Simulation summary

When the ligand transfer F* + BCl3 → Cl* + BFCl2, which hands Cl to a top Zr atom (originally bonded to 6 F) on β-ZrF4 (100) surface (lateral cell area of 1.54 nm²) is calculated with r2SCAN+rVV10, the Cl-Zr distance of the newly formed bond in the product is 2.32 angstrom. When the gas-phase dissociative ionization e⁻ + Ir(allyl)(CO)3 → Ir(allyl)(CO)2 + CO⁺ + 2 e⁻ is calculated with PBE0-D3(BJ)//ωB97X-D3(BJ) (remark: not checked against measurements), the 0 K thermochemical threshold energy is 14.94 eV. We ran transition-state theory on PBEsol with r2SCAN+rVV10's prefactor on a single Ir adatom on Cu(110) under 1.5% of biaxial tension (remark: not checked against measurements; the adatom is metastable, as it's lower once it enters or rearranges the surface) and found that its k_hop,2 per path, second-easiest direction (T = 25 °C) is 2.5e-28 s⁻¹, its k_hop,2 per path, second-easiest direction (T = 100 °C) is 2.6e-20 s⁻¹, its k_hop,2 per path, second-easiest direction (T = 250 °C) is 3.6e-11 s⁻¹ and its k_hop,2 per path, second-easiest direction (T = 400 °C) is 4.2e-06 s⁻¹. When aqueous Ge-H bond breaking on germanium (GeH(GeH3)2-H cluster) with HF as the etching species (adduct-free direct pathway, 1 M etchant, 4 added explicit waters) is calculated with PBE0-D3(BJ)/SMD//B3LYP-D4 (remark: this method missed its lab check), the free energy of the pre-reaction complex with respect to the isolated reactants at 25 °C is 24.7 kJ/mol, the activation free energy ΔG‡ for Ge–H scission with Ge–F bond formation and 5 H transfers at 25 °C (referenced to infinitely separated reactants) is 138.7 kJ/mol and the product-complex free energy at 25 °C, referenced to the free reactants is 34.4 kJ/mol.